DFT results

We ran r²SCAN on the Mg2Ga5 (110) surface (#139) (Mg-terminated, with 4 Ga beneath) and found that its work function is 4.16 eV.